Computed values

According to harmonic transition-state theory on RPBE//rev-vdW-DF2, the reaction H2* + Br* → HBr* + H* on Al-terminated γ-TiAl(110) (remark: only an estimate, as no saddle converged) has a lg(k_f/s⁻¹) at 200 °C, site-normalised, unit coverages of -4.5, a lg(k_f/s⁻¹) at 300 °C, site-normalised, unit coverages of -1.8, a lg(k_f/s⁻¹) at 400 °C, site-normalised, unit coverages of 0.0 and a log10 of the reverse rate coefficient in s⁻¹ per surface site at 300 °C, for unit coverages of the reacting species of 6.7.

According to harmonic transition-state theory on optB88-vdW//rev-vdW-DF2, the reaction CH3C(O)CC(CH)O* + O* → CH2C(O)CC(CH)O* + OH* on Mo(110) (remark: the same calculation in rev-vdW-DF2 missed its lab check on barriers) has a lg(k_f/s⁻¹) at 200 °C, site-normalised, unit coverages of -3.4, a lg(k_f/s⁻¹) at 300 °C, site-normalised, unit coverages of -0.6, a lg(k_f/s⁻¹) at 400 °C, site-normalised, unit coverages of 1.3 and a log10 of the reverse rate coefficient in s⁻¹ per surface site at 300 °C, for unit coverages of the reacting species of 9.4.

According to harmonic transition-state theory on r²SCAN+rVV10//rev-vdW-DF2, Mo(NH)Cl3* decomposition to MoNCl3* + H* over Mo/N-terminated β-Mo2N(001) (remark: the same calculation in rev-vdW-DF2 missed its lab check on barriers; the program warned about an electronic state) has a log₁₀ of the forward rate constant k_f (s⁻¹) at 200 °C of 3.1, a log₁₀ of the forward rate constant k_f (s⁻¹) at 300 °C of 4.9 and a log₁₀ of the forward rate constant k_f (s⁻¹) at 400 °C of 6.1.

At the harmonic transition-state theory on RPBE//rev-vdW-DF2 level, the formation of cyclo[CH2CH2CHCHCH]* and H* from cyclo[CH2CH2CH2CHCH]* on the Si termination of IrSi(011) (lattice constants b < a < c) shows a log₁₀ of the forward rate constant k_f (s⁻¹) at 200 °C of 6.3, a log₁₀ of the forward rate constant k_f (s⁻¹) at 300 °C of 7.6, a log₁₀ of the forward rate constant k_f (s⁻¹) at 400 °C of 8.5, a log10 of the reverse rate coefficient in s⁻¹ per surface site at 300 °C, for unit coverages of the reacting species of 6.6 and a log10 of the fraction of gas-phase collisions with the surface that lead to reaction at 300 °C of -9.0.

At the harmonic transition-state theory on optB88-vdW//rev-vdW-DF2 level, the reaction Ru(EtCp)2* → Ru(EtCp)* + (EtCp)* on Ru(0001) precovered with 0.6 (EtCp) per nm² (periodic surface cell of 1.59 square nanometres) (remark: the same calculation in rev-vdW-DF2 missed its lab check on clean surfaces' barriers; DFT didn't follow the whole path; may be too fast, as any rise to the separated fragments isn't counted) shows a log₁₀ of the forward rate constant k_f (s⁻¹) at 200 °C of -1.0, a log₁₀ of the forward rate constant k_f (s⁻¹) at 300 °C of 1.4 and a log₁₀ of the forward rate constant k_f (s⁻¹) at 400 °C of 3.1.

According to harmonic transition-state theory on r²SCAN+rVV10//rev-vdW-DF2, loss of one N atom from adsorbed CH2N to the surface, forming CH2* and N*, on Si-terminated MoSi2(112) in the tetragonal phase (remark: the same calculation in rev-vdW-DF2 missed its lab check on barriers; the surface itself rearranges) has a log₁₀ of the forward rate constant k_f (s⁻¹) at 200 °C of 4.0, a log₁₀ of the forward rate constant k_f (s⁻¹) at 300 °C of 5.6, a log₁₀ of the forward rate constant k_f (s⁻¹) at 400 °C of 6.7 and a log10 of the reverse rate coefficient in s⁻¹ per surface site at 300 °C, for unit coverages of the reacting species of -0.2.

According to harmonic transition-state theory on optB88-vdW//rev-vdW-DF2, the dissociation step *CH3C(C)CH → *CH3CC + *CH on the (110) facet of CoAl terminated by both Al and Co (remark: the same calculation in rev-vdW-DF2 missed its lab check on barriers) has a log₁₀ of the forward rate constant k_f (s⁻¹) at 200 °C of 5.6, a log₁₀ of the forward rate constant k_f (s⁻¹) at 300 °C of 6.9, a log₁₀ of the forward rate constant k_f (s⁻¹) at 400 °C of 7.8 and a log10 of the reverse rate coefficient in s⁻¹ per surface site at 300 °C, for unit coverages of the reacting species of 2.2.

At the harmonic transition-state theory on r²SCAN+rVV10//rev-vdW-DF2 level, the reaction Rh(CH2CHCH2)(CO)2* → Rh(CO)2* + CH2CHCH2* on Rh(111) (remark: the same calculation in rev-vdW-DF2 missed its lab check on barriers; DFT didn't follow the whole path; the slab's lower magnetic state isn't used) shows a log₁₀ of the forward rate constant k_f (s⁻¹) at 200 °C of 7.9, a log₁₀ of the forward rate constant k_f (s⁻¹) at 300 °C of 8.7, a log₁₀ of the forward rate constant k_f (s⁻¹) at 400 °C of 9.2, a log10 of the reverse rate coefficient in s⁻¹ per surface site at 300 °C, for unit coverages of the reacting species of 6.1 and a log10 of the fraction of gas-phase collisions with the surface that lead to reaction at 300 °C of 0.0.

According to harmonic transition-state theory on RPBE//rev-vdW-DF2, the reaction NO* → N* + O* on Si-terminated TaSi2(10-12) (remark: the surface itself rearranges) has a log₁₀ of the forward rate constant k_f (s⁻¹) at 200 °C of 10.9, a log₁₀ of the forward rate constant k_f (s⁻¹) at 300 °C of 11.3, a log₁₀ of the forward rate constant k_f (s⁻¹) at 400 °C of 11.6 and a log10 of the reverse rate coefficient in s⁻¹ per surface site at 300 °C, for unit coverages of the reacting species of -16.1.

At the harmonic transition-state theory on r²SCAN+rVV10//rev-vdW-DF2 level, the formation of SiCl3* and an adsorbed bromine atom from SiBrCl3* on silicon-terminated C49-type TiSi2(021) (Miller indices for a < c < b) (remark: the same calculation in rev-vdW-DF2 missed its lab check on barriers; the saddle is mainly another motion than the bond's breaking) shows a log₁₀ of the forward rate constant k_f (s⁻¹) at 200 °C of 6.1, a log₁₀ of the forward rate constant k_f (s⁻¹) at 300 °C of 7.2, a log₁₀ of the forward rate constant k_f (s⁻¹) at 400 °C of 8.0, a log10 of the reverse rate coefficient in s⁻¹ per surface site at 300 °C, for unit coverages of the reacting species of -5.4 and a log10 of the fraction of gas-phase collisions with the surface that lead to reaction at 300 °C of -6.3.

According to harmonic transition-state theory on r²SCAN+rVV10//rev-vdW-DF2, the reaction Al(CH3)F2* → AlF2* + CH3* on Al/Ni-terminated NiAl(110) (remark: the same calculation in rev-vdW-DF2 missed its lab check on barriers) has a log₁₀ of the forward rate constant k_f (s⁻¹) at 200 °C of 3.1, a log₁₀ of the forward rate constant k_f (s⁻¹) at 300 °C of 4.8, a log₁₀ of the forward rate constant k_f (s⁻¹) at 400 °C of 6.0, a log10 of the reverse rate coefficient in s⁻¹ per surface site at 300 °C, for unit coverages of the reacting species of 9.5 and a log10 of the fraction of gas-phase collisions with the surface that lead to reaction at 300 °C of 0.0.

According to harmonic transition-state theory on optB88-vdW//rev-vdW-DF2, the dissociation of adsorbed (CH3)2NNH2 into adsorbed CH3N(CH2)NH2 and H on F-precovered Ir(111) (11.6 F atoms per nm²) (periodic surface cell of 1.03 square nanometres) (remark: the same calculation in rev-vdW-DF2 missed its lab check on clean surfaces' barriers; may be too fast, as any rise to the separated fragments isn't counted) has a log₁₀ of the forward rate constant k_f (s⁻¹) at 200 °C of 8.7, a log₁₀ of the forward rate constant k_f (s⁻¹) at 300 °C of 9.5 and a log₁₀ of the forward rate constant k_f (s⁻¹) at 400 °C of 10.0.

According to harmonic transition-state theory on rev-vdW-DF2, the reaction CH3CH(CH2)NCHCNC(CH2)CH3* → CH3C(CH2)NCCHN* + CH3CHCH2* on Ni-terminated δ-Ni2Si(100) (axes b < a < c) (remark: this method missed its lab check on barriers) has a log₁₀ of the forward rate constant k_f (s⁻¹) at 200 °C of 2.1, a log₁₀ of the forward rate constant k_f (s⁻¹) at 300 °C of 4.3, a log₁₀ of the forward rate constant k_f (s⁻¹) at 400 °C of 5.8 and a log10 of the reverse rate coefficient in s⁻¹ per surface site at 300 °C, for unit coverages of the reacting species of -0.9.

According to harmonic transition-state theory on rev-vdW-DF2, the loss of iodine from Al(N(CH3)2)2I* to form Al(N(CH3)2)2* and I* on aluminum-terminated Al3Ta(110) (remark: this method missed its lab check on barriers) has a log₁₀ of the forward rate constant k_f (s⁻¹) at 200 °C of 8.3, a log₁₀ of the forward rate constant k_f (s⁻¹) at 300 °C of 9.1, a log₁₀ of the forward rate constant k_f (s⁻¹) at 400 °C of 9.7, a log10 of the reverse rate coefficient in s⁻¹ per surface site at 300 °C, for unit coverages of the reacting species of 11.9 and a log10 of the fraction of gas-phase collisions with the surface that lead to reaction at 300 °C of 0.0.

At the harmonic transition-state theory on RPBE//rev-vdW-DF2 level, CHOH* dissociation to HCO* + H* at the (111) surface of copper shows a log₁₀ of the forward rate constant k_f (s⁻¹) at 200 °C of 7.7, a log₁₀ of the forward rate constant k_f (s⁻¹) at 300 °C of 8.6, a log₁₀ of the forward rate constant k_f (s⁻¹) at 400 °C of 9.3 and a log10 of the reverse rate coefficient in s⁻¹ per surface site at 300 °C, for unit coverages of the reacting species of 6.4.

At the harmonic transition-state theory on r²SCAN+rVV10//rev-vdW-DF2 level, the reaction Al(hfac)(CH3)* → Al(CH3)* + hfac* on Al-terminated θ-CuAl2(001) (hfac: hexafluoroacetylacetonate) (remark: the same calculation in rev-vdW-DF2 missed its lab check on barriers; the saddle has no imaginary mode on a rigid slab; the barrier may be too low, as DFT didn't follow the whole path) shows a log₁₀ of the forward rate constant k_f (s⁻¹) at 200 °C of -3.0, a log₁₀ of the forward rate constant k_f (s⁻¹) at 300 °C of -0.1 and a log₁₀ of the forward rate constant k_f (s⁻¹) at 400 °C of 1.9.